Calculated properties

According to r²SCAN, an extra C atom in amorphous Ti42C17N41 (in one cell, at the highest saddle of the easiest endless path, with nearby atoms C 1.36, Ti 2.00, Ti 2.01, Ti 2.22 Å away, without zero-point energy) (remark: not checked against measurements; the glass itself settled at a saddle, which makes this unsure; a most stable site has a host atom moved to another place, and a lower one may have been missed; an unconverged hop may be higher; exchange with the host's own atoms wasn't searched, and may be easier; for H in metallic glasses such barriers are mostly above the measured ones; a learned potential made the glass) has an activation barrier for diffusion of 3.58 eV.
According to r²SCAN, an extra Br atom in amorphous Ta2N (mean over cells, without zero-point energy) (remark: not checked against measurements; a cell of the glass isn't fully settled; the settled glass's own saddles weren't calculated, which makes the barrier unsure; a most stable site has a host atom moved to another place, and a lower one may have been missed; an unconverged hop may be higher; a site's energy may be too low, if the glass itself settled; for H in metallic glasses such barriers are mostly above the measured ones; a learned potential made the glass) has an activation barrier for diffusion of 4.30 eV.